ordered In₀.₅Ga₀.₅P₀.₇₅Sb₀.₂₅ in #35, neutral V_In, 32-atom cell, from the pure elements; DFT (PBEsol); E_form: 2.6 eV